[DFT (PBEsol)] trigonal TiCrN2 (P3m1): density of states within about 0.2 eV of the Fermi level = 0.687 states/eV per atom, mean Fermi velocity = 3.259 10⁵ m/s, spin polarisation near the Fermi level = -17.84 %, largest spin moment on one atom = 2.051 μB
[DFT (PBEsol)] monoclinic Sc3SbSe3Te3 (Cm): formation energy = -1.10 eV per atom
[vdW-DF] cubic RuNi2Ga (Fm-3m) (remark: without LO-TO splitting): highest zone-center phonon = 154 cm⁻¹
[DFT (PBE)] hexagonal ZrMo2N3 (P6322) (remark: doubtful: it includes the strain energy of another functional's geometry): formation energy = -0.73 eV per atom
[PET-MAD-S 1.6 (machine-learned potential)] orthorhombic ordered Ta0.5Nb0.5N (Pmm2), Pmm2 ordering, 33% unlike pairs: energy relative to the Pmm2 order with 17% unlike pairs = -4.307 meV/atom
[DFT (PBEsol)] GeSn7 (P-43m), -0.8% uniaxial strain along [110]: density of states within about 0.2 eV of the Fermi level = 0.076 states/eV per atom, energy relative to the unstrained cell = 0.465 meV/atom, uniaxial stress, positive in tension = -0.482 GPa
[r2SCAN+rVV10] SrMgS2 (P4/mmm): hole mass (harmonic mean over directions) = 0.483 m_e
[SevenNet-0 (machine-learned potential)] trigonal ordered In0.25Ga0.75Te (P3m1) (remark: doubtful: it includes the strain energy of another functional's geometry): formation energy = -0.35 eV per atom
[r2SCAN meta-GGA] TaWN2 (Pmm2): volume = 10.5 Å³ per atom
[DFT (PBE)] orthorhombic Rh4NiGa2Sb (Pbam): magnetic moment = 0.00 μB per atom
[DFT (PBE)] monoclinic Si2CGe (Cm): shortest distance from C to its first shell of neighbours = 1.916 Å, longest distance from C to its first shell of neighbours = 2.017 Å
[r2SCAN meta-GGA] CdHgTe2 (P3m1): lowest optical phonon at the zone centre (negative if imaginary) = 22.06 cm⁻¹
[PET-OMat-S (machine-learned potential)] orthorhombic indium oxyfluoride (InOF) (Fddd), [100], [010] shear strain component = +4.5%: lowest optical phonon at the zone centre (negative if imaginary) = -31.64 cm⁻¹
[DFT (PBEsol)] layered perovskite rubidium lanthanum tantalate, (110)-plane biaxial strain: +1%: volume = 15.5 Å³ per atom
[DFT (PBE)] K2RuCl3Br3 (R3m), +1% biaxial strain in the (0001) plane: magnetic moment = 0.22 μB per atom
[DFT (PBE)] K3MnPb4 (Pmmn): magnetic moment = 0.53 μB per atom
[r2SCAN+rVV10] NaLuBiI (P4/mmm) (remark: doubtful: it includes the strain energy of another functional's geometry): formation energy = -1.12 eV per atom
[r2SCAN meta-GGA] TiSiO4 (P21/c): calculated band gap = 1.91 eV
[DFT (PBEsol)] monoclinic Fe4B3 (C2/c): density = 7.338 g/cm³, mean distance to the nearest neighbour = 1.948 Å, lattice constant a = 6.355 Å, lattice constant b = 4.924 Å, lattice constant c = 7.539 Å, β of the conventional cell = 101.1 °
[WC] rhombohedral Zr5C2N3 (R-3m): density of states within about 0.2 eV of the Fermi level = 0.239 states/eV per atom
[PET-MAD-S 1.6 (machine-learned potential)] monoclinic HfSi3C2Ge2 (Cm): bulk modulus = 125 GPa
[PBE+D3(BJ)] monoclinic Cd2ZnCl6 (C2/m): mean distance from the Cd site to its 6 nearest neighbours = 2.649 Å
[MACE-MPA-0 (machine-learned potential)] orthorhombic Pb2SbVO6 (Pmm2): shear modulus (Hill average) = 22.83 GPa, Young's modulus (Hill average) = 59.72 GPa
[DFT (PBEsol)] HfTaNb2C4 (C2/m), -1% biaxial strain in the (001) plane: density of states within about 0.2 eV of the Fermi level = 0.313 states/eV per atom, energy relative to the unstrained cell = 5.429 meV/atom, mean in-plane stress, positive in tension = -7.208 GPa